{"compound": "Zr8N3O2(110) slab", "space_group": "#12", "system": "5.5 Å film", "method": "r2SCAN", "density of states N(E) averaged over approximately EF ± 0.2 eV [states/eV per atom]": 0.750}
{"compound": "PdAu3Sn6(001) slab", "space_group": "#14", "system": "4.8 Å film", "method": "BEEF-vdW", "density of states N(E) averaged over approximately EF ± 0.2 eV [states/eV per atom]": 0.414}
{"compound": "Sc3HfC2S2(11-20) slab", "space_group": "#156", "system": "6.8 Å film", "method": "HISS", "density of states N(E) averaged over approximately EF ± 0.2 eV [states/eV per atom]": 0.212}
{"compound": "WRu2Zn(110) slab", "space_group": "#225", "system": "4.3 Å film", "method": "HSE06", "density of states N(E) averaged over approximately EF ± 0.2 eV [states/eV per atom]": 0.595}
{"compound": "U2N2Te", "space_group": "#139", "method": "r2SCAN", "density of states N(E) averaged over approximately EF ± 0.2 eV [states/eV per atom]": 0.672, "spin polarisation near the Fermi level [%]": 100, "largest local spin magnetic moment μ_spin [μB]": 1.958}
{"compound": "Ti3MoCo2Si3(010) slab", "space_group": "#38", "system": "21.5 Å film", "method": "r²SCAN+rVV10", "density of states N(E) averaged over approximately EF ± 0.2 eV [states/eV per atom]": 0.627}
{"compound": "Ti3N", "space_group": "#167", "method": "vdW-DF3-opt1", "density of states N(E) averaged over approximately EF ± 0.2 eV [states/eV per atom]": 0.826}
{"compound": "Ir3Pt(110) slab", "space_group": "#123", "system": "3.8 Å film", "method": "r2SCAN", "density of states N(E) averaged over approximately EF ± 0.2 eV [states/eV per atom]": 1.769}